Na3FeP2 (Ibam)
functional: r2SCAN meta-GGA
net magnetic moment μ: 0.00 μB per atom

Li3Cu5GaGe3 (Imm2)
functional: r2SCAN meta-GGA
net magnetic moment μ: 0.00 μB per atom

RbGd2AuO5 (P4/mbm)
functional: DFT (PBE)
net magnetic moment μ: 0.00 μB per atom

Ag2PtBr4 (Cmce)
functional: r²SCAN+rVV10
net magnetic moment μ: 0.00 μB per atom

rock-salt SiC
functional: r2SCAN meta-GGA
net magnetic moment μ: 0.00 μB per atom

Li2AuSb (F-43m)
functional: r2SCAN meta-GGA
net magnetic moment μ: 0.00 μB per atom

Pt3Tl2Sn (P63/mmc)
functional: r²SCAN+rVV10
net magnetic moment μ: 0.00 μB per atom

FeAl3O6 (R3)
functional: r²SCAN+U
net magnetic moment μ: 0.00 μB per atom